Computed values

r2SCAN+rVV10 run on Sc3In2Te6 in No. 12, Cl interstitial (Cl_i) (remark: with the framework broken) finished: E_bind (single Cl interstitial) = 0.82 eV
r²SCAN run on Co7NiSi16 in No. 225, Cl interstitial (Cl_i) (remark: with one Ni atom pushed out of its site, with the framework broken) finished: E_bind (single Cl interstitial) = -3.58 eV
r²SCAN run on Ni7PtSi8 in No. 2, Cl interstitial (Cl_i) (remark: with the framework broken) finished: E_bind (single Cl interstitial) = -4.31 eV
r²SCAN run on Ti6N in P-31m, interstitial Cl finished: E_bind (single Cl interstitial) = 0.82 eV, excess volume of the cell with one added Cl atom over the pristine cell = 15.8 Å³, M_tot(host cell + one Cl atom) − M_tot(host cell) = 0.00 μ_B